| Crystal | Symmetry | System | Theory | Remark | Result |
|---|---|---|---|---|---|
| MnCl3 | R-3, No. 148 | - | HSEsol | - | total magnetic moment per atom 1.0 μB per atom |
| SnGe11Si2 | R3m, No. 160 | P = 6 GPa | GW (G0W0 from HSE06) | doubtful | computed band gap 0.5 eV |